We ran the study of a defect (r²SCAN, against HSE06's band edges) on Ni<sub>i</sub> in Cu<sub>6</sub>Zn<sub>3</sub>Sn<sub>3</sub>Se<sub>4</sub>S<sub>8</sub> in Cm and found that its defect's formation energy in mid-gap, under the growth that favours it is 1.59 eV and its interstitial's formation energy in mid-gap, from its element is 1.40 eV.
When CaZn7Sn8As16 in I-4 is calculated with DFT-r2SCAN, the volume is 26 Å³/atom.